DFT results

DFT-r2SCAN run on Al₅Fe₂ (space group P6₃/mmc) finished: Fe 3d projected DOS at the Fermi level (states/eV per Fe atom) = 0.22, Al 3p projected DOS at the Fermi level (states/eV per Al atom) = 0.026
DFT-r2SCAN run on PtHf₆Sb₂ (space group P-62m) finished: Hf 5d projected DOS at the Fermi level (states/eV per Hf atom) = 0.63, Pt 5d projected DOS at the Fermi level (states/eV per Pt atom) = 0.17, Sb 5s projected DOS at the Fermi level (states/eV per Sb atom) = 0.006, Sb 5p projected DOS at the Fermi level (states/eV per Sb atom) = 0.049
DFT-r2SCAN run on GaAuLaCa (space group F-43m) finished: Ca 3d projected DOS at the Fermi level (states/eV per Ca atom) = 0.34, La 5d projected DOS at the Fermi level (states/eV per La atom) = 0.72, La 4f projected DOS at the Fermi level (states/eV per La atom) = 0.12, Au 5d projected DOS at the Fermi level (states/eV per Au atom) = 0.14, Ga 4s projected DOS at the Fermi level (states/eV per Ga atom) = 0.030, Ga 4p projected DOS at the Fermi level (states/eV per Ga atom) = 1.10
DFT-r2SCAN run on Ni2PtCu (space group I4/mmm) finished: Ni 3d projected DOS at the Fermi level (states/eV per Ni atom) = 1.04, Pt 5d projected DOS at the Fermi level (states/eV per Pt atom) = 0.50, Cu 3d projected DOS at the Fermi level (states/eV per Cu atom) = 0.23
DFT-r2SCAN run on Zn₅Sc₄La (space group P4/mmm) finished: La 5d projected DOS at the Fermi level (states/eV per La atom) = 1.54, La 4f projected DOS at the Fermi level (states/eV per La atom) = 0.16, Sc 3d projected DOS at the Fermi level (states/eV per Sc atom) = 1.20, Zn 3d projected DOS at the Fermi level (states/eV per Zn atom) = 0.019
DFT-r2SCAN run on AuPt₈Y₃ (space group R3m) finished: Y 4d projected DOS at the Fermi level (states/eV per Y atom) = 0.38, Pt 5d projected DOS at the Fermi level (states/eV per Pt atom) = 0.41, Au 5d projected DOS at the Fermi level (states/eV per Au atom) = 0.050
DFT-r2SCAN run on Ni₆Sc₃Ge₂ (space group Im-3m) finished: Sc 3d projected DOS at the Fermi level (states/eV per Sc atom) = 0.49, Ni 3d projected DOS at the Fermi level (states/eV per Ni atom) = 0.44, Ge 4s projected DOS at the Fermi level (states/eV per Ge atom) = 0.014, Ge 4p projected DOS at the Fermi level (states/eV per Ge atom) = 0.50
DFT-r2SCAN run on InAu₂Mg (space group P2/m) finished: Au 5d projected DOS at the Fermi level (states/eV per Au atom) = 0.064, In 5s projected DOS at the Fermi level (states/eV per In atom) = 0.20, In 5p projected DOS at the Fermi level (states/eV per In atom) = 0.34
DFT-r2SCAN run on Ca8PdAu5 (space group I-4) finished: Ca 3d projected DOS at the Fermi level (states/eV per Ca atom) = 0.45, Pd 4d projected DOS at the Fermi level (states/eV per Pd atom) = 0.078, Au 5d projected DOS at the Fermi level (states/eV per Au atom) = 0.033
DFT-r2SCAN run on Ir₂VTi₃ (space group Pmmm) finished: Ti 3d projected DOS at the Fermi level (states/eV per Ti atom) = 0.65, V 3d projected DOS at the Fermi level (states/eV per V atom) = 0.74, Ir 5d projected DOS at the Fermi level (states/eV per Ir atom) = 0.29
DFT-r2SCAN run on Pt₇ZrSi₂ (space group I4/mmm) finished: Zr 4d projected DOS at the Fermi level (states/eV per Zr atom) = 0.21, Pt 5d projected DOS at the Fermi level (states/eV per Pt atom) = 0.14, Si 3p projected DOS at the Fermi level (states/eV per Si atom) = 0.18
DFT-r2SCAN run on Zn₁₅Pd₂Mg₂ (space group R-3m) finished: Pd 4d projected DOS at the Fermi level (states/eV per Pd atom) = 0.12, Zn 3d projected DOS at the Fermi level (states/eV per Zn atom) = 0.006